DFT results

Task: estimate the r²SCAN result for Pd2VAl (P4/mmm).
Answer: first-neighbor distance r(Pd–Al) 2.59 Å and first-neighbor distance r(Pd–V) 2.81 Å

Task: estimate the r²SCAN result for Mn₂RuSn (No. 119).
Answer: shear modulus μ 71.4 GPa, modulus of elasticity 182 GPa, Poisson's ratio σ 0.28, crystallographic density Dx 8.87 g/cc, bulk modulus (K) 135 GPa and universal anisotropic index 0.71